With hybrid DFT (HSE06), we obtain for the (110) surface of Ba3Ga4Si2 [C2/m] (8.1 Å film) (remark: doubtful: the average over energy may be far from the value at the Fermi level itself, and can even change the other way) a DOS near EF (about ±0.2 eV) of 0.442 states/eV per atom.
With r2SCAN+SOC, we obtain for the (001) facet of orthorhombic ScZr₂P [Cmcm] (film thickness 12.5 Å) a DOS near EF (about ±0.2 eV) of 0.905 states/eV per atom.
Calculations on the (10-10) surface of MgLaCu2 [P63/mmc] (11.9 Å film) with r2SCAN+SOC yield a DOS near EF (about ±0.2 eV) of 0.816 states/eV per atom.
With DFT (r2SCAN), we obtain for the (110) surface of SrTl [Pm-3m] (14.2 Å film) a DOS near EF (about ±0.2 eV) of 0.593 states/eV per atom.
Calculations on the (110) facet of tetragonal RhNi₄ [I4/m] (film thickness 7.9 Å) with DFT (r2SCAN) yield a DOS near EF (about ±0.2 eV) of 1.112 states/eV per atom, a spin polarisation of the electronic states near the Fermi level of -70.91 % and a largest atomic spin magnetic moment of 1.017 Bohr magnetons.
With DFT (PBEsol), we obtain for the (101̄1) facet of rhombohedral Pd₄Ag [R3̄m] (film thickness 9.5 Å) a DOS near EF (about ±0.2 eV) of 1.708 states/eV per atom.
With DFT (r2SCAN), we obtain for monoclinic iron platinum (FePt) [C2/m] a DOS near EF (about ±0.2 eV) of 0.645 states/eV per atom, a Fermi-surface average of vF of 4.236 10⁵ m/s, a spin polarisation of the electronic states near the Fermi level of -58.09 % and a largest atomic spin magnetic moment of 3.213 Bohr magnetons. When FePt (CuAuI type, P4/mmm) is measured, the ordered moment is 2.8 μB (for Fe, 300 K, atomically ordered).
With hybrid DFT (HSE06), we obtain for the (110) facet of tetragonal TiMoSn [I4/mmm] (film thickness 6.7 Å) a DOS near EF (about ±0.2 eV) of 0.710 states/eV per atom.
Calculations on the (001) surface of Mg5ZnGa6 [Immm] (12.7 Å film) with DFT (LDA) (remark: doubtful) yield a DOS near EF (about ±0.2 eV) of 0.355 states/eV per atom.
Calculations on orthorhombic Ru₂PtAl₃ [Cmmm] with DFT (LDA) yield a DOS near EF (about ±0.2 eV) of 0.283 states/eV per atom.
With SCAN+rVV10, we obtain for monoclinic Ag₄Cu₃ [C2/m] a DOS near EF (about ±0.2 eV) of 0.270 states/eV per atom.
Calculations on the (111) facet of L12 TaRh₃ (film thickness 4.4 Å) with r2SCAN+D3(BJ) yield a DOS near EF (about ±0.2 eV) of 1.000 states/eV per atom.
Calculations on the (100) facet of tetragonal Hf₄Rh₃Zn [I4/mmm] (film thickness 6.9 Å) with hybrid DFT (HSE06) yield a DOS near EF (about ±0.2 eV) of 0.440 states/eV per atom.
Calculations on the (100) surface of Co2NiAl [I-4m2] (5.4 Å film) with DFT (r2SCAN) yield a DOS near EF (about ±0.2 eV) of 0.635 states/eV per atom, a spin polarisation of the electronic states near the Fermi level of -38.71 % and a largest atomic spin magnetic moment of 1.940 Bohr magnetons.
With DFT (r2SCAN), we obtain for a (100) film of TiNiSi2 (about 11 Å thick (on the ordered crystal's own axes)) a DOS near EF (about ±0.2 eV) of 0.704 states/eV per atom.
With HSEsol, we obtain for the (001) surface of AgAl [P21/m] (13.3 Å film) (remark: doubtful) a DOS near EF (about ±0.2 eV) of 0.217 states/eV per atom.
Calculations on the (110) facet of monoclinic Pt₂Ni₃B₂ [C2/m] (film thickness 8.4 Å) with DFT (PBEsol) yield a DOS near EF (about ±0.2 eV) of 0.647 states/eV per atom.
Calculations on a two-dimensional structure of rhombohedral TiZrTaSe₆ [R3] (number of layers: 2) with HSE06+D3(BJ) yield a DOS near EF (about ±0.2 eV) of 0.353 states/eV per atom.
Calculations on monoclinic CaIrGaAl [C2/m] with vdW-DF-cx yield a DOS near EF (about ±0.2 eV) of 0.475 states/eV per atom.
Calculations on the (010) facet of monoclinic SrLaGa₂ [P2₁/m] (film thickness 6.5 Å) with r2SCAN+SOC yield a DOS near EF (about ±0.2 eV) of 0.783 states/eV per atom.
With DFT (PBEsol), we obtain for the (0001) surface of D019 MoCo3 [P63/mmc] (6.0 Å film) a DOS near EF (about ±0.2 eV) of 1.053 states/eV per atom, a spin polarisation of the electronic states near the Fermi level of -46.57 % and a largest atomic spin magnetic moment of 0.761 Bohr magnetons.
Calculations on tetragonal Zr₂AuAg [I4/mmm] with WC yield a DOS near EF (about ±0.2 eV) of 1.045 states/eV per atom and a Fermi-surface average of vF of 4.949 10⁵ m/s.
Calculations on WMo [Amm2] with r2SCAN+SOC yield a DOS near EF (about ±0.2 eV) of 0.483 states/eV per atom.
Calculations on the (110) facet of orthorhombic MnFeAl₂ [Cmcm] (film thickness 8.1 Å) with hybrid DFT (HSE06) yield a DOS near EF (about ±0.2 eV) of 0.296 states/eV per atom, a spin polarisation of the electronic states near the Fermi level of -10.83 % and a largest atomic spin magnetic moment of 3.810 Bohr magnetons.
Calculations on the (112̄0) facet of hexagonal TiVInC [P6₃mc] (film thickness 6.1 Å) with r2SCAN+rVV10 yield a DOS near EF (about ±0.2 eV) of 0.589 states/eV per atom.
With r2SCAN+rVV10, we obtain for the (110) facet of cubic ZrNiCuAl [F4̄3m] (film thickness 8.6 Å) a DOS near EF (about ±0.2 eV) of 0.598 states/eV per atom.
Calculations on the (112̄0) facet of hexagonal VCoSi [P6₃mc] (film thickness 5.8 Å) with optB88-vdW yield a DOS near EF (about ±0.2 eV) of 1.352 states/eV per atom.
With DFT (r2SCAN), we obtain for the (010) surface of La3Ru2Cu4 [C2/m] (6.3 Å film) a DOS near EF (about ±0.2 eV) of 0.567 states/eV per atom.
Calculations on the (101̄1) facet of rhombohedral MoPd₄ [R3̄m] (film thickness 4.7 Å) with r2SCAN+D3(BJ)-ATM (remark: doubtful) yield a DOS near EF (about ±0.2 eV) of 1.183 states/eV per atom.
With rMS-RPBEl, we obtain for a (100) film of SrRhZn (about 9 Å thick (on the ordered crystal's own axes), with Co for the outermost Rh) (remark: doubtful) a DOS near EF (about ±0.2 eV) of 0.495 states/eV per atom.
With SCAN+rVV10, we obtain for the (001) facet of orthorhombic Ta₆RhPt₅ [Immm] (film thickness 17.8 Å) a DOS near EF (about ±0.2 eV) of 0.647 states/eV per atom.
With DFT (r2SCAN), we obtain for the (100) facet of orthorhombic YB₂C [Pbam] (film thickness 13.4 Å) a DOS near EF (about ±0.2 eV) of 0.174 states/eV per atom.